With HSE12, we obtain for Ba2LuRuO6 (Fm-3m) (started as R-3) (remark: not the ground state) a magnetization M of 0.3 μB/atom.